Calculated properties

Compound	Space group	System	Theory	Remark	Result	measured
TiCo6Ge6	P6/mmm	-2.25% uniaxial strain along [0001], other dimensions held	optB88-vdW	-	density of states within about 0.4 eV of the Fermi level 0.712 states/eV per atom	-
Ni3Pt9Al4	Amm2, orthorhombic	-	SevenNet-l3i5 (machine-learned potential)	-	lowest optical phonon at the zone centre (negative if imaginary) 58.60 cm⁻¹	-
TaIr3Al2	P63/mmc	-	rVV10	doubtful: it includes the strain energy of another functional's geometry	formation energy -0.71 eV/atom	-
KLaZrSnO6	I-4	+2% biaxial strain in the (110) plane, other dimensions held	PBEsol	doubtful	electron effective mass 0.65 m_e	-
CoIrNi4Zn2C2	I4/mmm	-	PET-OMat-S (machine-learned potential)	-	shear modulus (Hill average) 77.08 GPa; Young's modulus (Hill average) 205.7 GPa; elastic constant C11 282.3 GPa; elastic constant C12 187.7 GPa; elastic constant C13 119.7 GPa; elastic constant C33 454.4 GPa	-
Al4GeO4	Cmc21	-	HSE06	-	onset of strong absorption (10 per μm) 4.626 eV; reflectance at 589 nm 11.10 %; refractive index at 589 nm 1.999; extinction coefficient at 589 nm 0.000; refractive index at 193 nm 1.953; extinction coefficient at 193 nm 1.562	-
BaPbTa2O6	P4/mmm, tetragonal	-	r²SCAN	-	lattice constant a 4.077 Å; lattice constant c 8.158 Å; density 9.827 g/cm³; mean distance to the nearest neighbour 2.206 Å	-
CaNi5Se6	C2/m, monoclinic	-	PET-OMat-S (machine-learned potential)	without LO-TO splitting	highest zone-center phonon 254 cm-1	-
Zr3NbAl2C2	P3m1, trigonal	biaxially strained by +1% in the (0001) plane	r²SCAN	-	volume 16.8 Å³/atom	-
CuAs2O6	P-1, triclinic	-1.6% strain applied along the [010] axis	HSE06+D3	-	largest spin moment on one atom 0.723 μB; energy relative to the unstrained cell 1.820 meV/atom; uniaxial stress, positive in tension -2.430 GPa	-
MgAgInSe2S	P1	P1 order with 56% unlike pairs	MACE-MPA-0 (machine-learned potential)	-	bulk modulus 44 GPa	-
HfRuGe	Pnma, orthorhombic	biaxially strained by -1% in the (100) plane	optB88-vdW	-	density of states within about 0.4 eV of the Fermi level 0.454 states/eV per atom	-
Mg7S5Se2	R-3m	-2.4% biaxial strain in the (0001) plane	MACE-MPA-0 (machine-learned potential)	-	energy relative to the unstrained cell 11.07 meV/atom; mean in-plane stress, positive in tension -4.175 GPa	-
Ti2Ir4Ni2B	I4/mmm, tetragonal	-	MACE-MPA-0 (machine-learned potential)	-	formation energy -0.63 eV/atom	-
hexagonal close-packed Ru	-	-	r²SCAN	-	lattice constant a 2.709 Å; lattice constant c 4.264 Å; density 12.39 g/cm³; mean distance to the nearest neighbour 2.644 Å	a = 2.706, c = 4.282 Å (close-packed hexagonal), density 12.37 g/cm³ (293 K)
K2PbBr6	I4/m, tetragonal	-	LDA	-	formation energy -1.36 eV/atom	-